Calculated properties

When rhombohedral Hf3Ge3N8 (space group R-3m, #166) (-1.5% (11-20) biaxial strain) is calculated with HSE06, the calculated lowest direct bandgap is 2.796 eV.
When β-CoAl (shear strain of +3.6% between the [110] and [001] directions) is calculated with PET-MAD-S 1.6 (machine-learned potential) (remark: without LO-TO splitting), the highest-frequency Γ mode without LO–TO splitting is 380 cm-1.